First-principles data

When orthorhombic CoPdGe₂ [#26] is calculated with r2SCAN, the minimum Co–Ge interatomic distance is 2.36 Å and the minimum Pd–Ge interatomic distance is 2.45 Å.
We ran r2SCAN on rhombohedral Rb₄V₆O₁₂(TeO₆)(TeO₃)₂ [#167] and found that its Rb 4p PDOS per atom integrated over occupied states is 6.0, its centroid of the occupied Rb 4p PDOS (E_VBM = 0) is -8.17 eV, its V 3d PDOS per atom integrated over occupied states is 3.0, its centroid of the occupied V 3d PDOS (E_VBM = 0) is -2.90 eV, its Te 5s PDOS per atom integrated over occupied states is 1.2 and its centroid of the occupied Te 5s PDOS (E_VBM = 0) is -8.33 eV.
We ran r2SCAN on orthorhombic Co₂Ni [#63] and found that its elastic stiffness C11 is 384 GPa, its elastic stiffness C12 is 169 GPa, its elastic stiffness C13 is 122 GPa, its elastic stiffness C22 is 358 GPa, its elastic stiffness C23 is 147 GPa and its elastic stiffness C33 is 425 GPa.
We ran r2SCAN + spin-orbit coupling on monoclinic GaZrF₅ [#15] and found that its valence-band spin splitting is 0.00 meV, its linear-in-k valence-band spin-splitting parameter is 0.00 eV Å, its conduction band spin-splitting energy is 0.00 meV and its conduction-band spin-splitting coefficient α is 0.00 eV Å.